Computed values

## trigonal Co2Ni7 intermetallic (P-31m)
DFT (r2SCAN) results
absorption of a small sphere in water (400 to 700 nm): 12 μm²/μm³
absorption of a small sphere in water (700 to 1350 nm): 3.5 μm²/μm³

## monoclinic Mg3In4Sn intermetallic (C2/m)
DFT (r2SCAN) results
absorption of a small sphere in water (400 to 700 nm): 9.8 μm²/μm³
absorption of a small sphere in water (700 to 1350 nm): 1.6 μm²/μm³

## orthorhombic Pd8Zn2As (palladium zinc arsenide) (Immm)
DFT (r2SCAN) results
absorption of a small sphere in water (400 to 700 nm): 19 μm²/μm³
absorption of a small sphere in water (700 to 1350 nm): 4.6 μm²/μm³

## orthorhombic CrNi2B4 (chromium nickel boride) (Immm)
DFT (r2SCAN) results
absorption of a small sphere in water (400 to 700 nm): 14 μm²/μm³
absorption of a small sphere in water (700 to 1350 nm): 5.2 μm²/μm³

## monoclinic Ca2Mg2Cu3 intermetallic (C2/m)
DFT (r2SCAN) results
absorption of a small sphere in water (400 to 700 nm): 34 μm²/μm³
absorption of a small sphere in water (700 to 1350 nm): 3.1 μm²/μm³

## Ba4MgSn3O12 (Im-3m)
DFT (r2SCAN) results
absorption of a small sphere in water (400 to 700 nm): 0.96 μm²/μm³
absorption of a small sphere in water (700 to 1350 nm): 14 μm²/μm³

## TmIrSn (P-62m)
DFT (r2SCAN) results
absorption of a small sphere in water (400 to 700 nm): 11 μm²/μm³
absorption of a small sphere in water (700 to 1350 nm): 7.5 μm²/μm³

## BaCu2Ga2 (I4/mmm)
DFT (r2SCAN) results
absorption of a small sphere in water (400 to 700 nm): 24 μm²/μm³
absorption of a small sphere in water (700 to 1350 nm): 5.3 μm²/μm³

## trigonal Mg3Rh2Pt intermetallic (P-3m1)
DFT (r2SCAN) results
absorption of a small sphere in water (400 to 700 nm): 23 μm²/μm³
absorption of a small sphere in water (700 to 1350 nm): 5.7 μm²/μm³

## orthorhombic AgAu5Zn2 intermetallic (Pbam)
DFT (r2SCAN) results
absorption of a small sphere in water (400 to 700 nm): 26 μm²/μm³
absorption of a small sphere in water (700 to 1350 nm): 1.3 μm²/μm³

## hexagonal YTa6Sn6 intermetallic (P6/mmm)
DFT (r2SCAN) results
absorption of a small sphere in water (400 to 700 nm): 13 μm²/μm³
absorption of a small sphere in water (700 to 1350 nm): 4.5 μm²/μm³

## orthorhombic BaSrAgAu intermetallic (Amm2)
DFT (r2SCAN) results
absorption of a small sphere in water (400 to 700 nm): 38 μm²/μm³
absorption of a small sphere in water (700 to 1350 nm): 8.7 μm²/μm³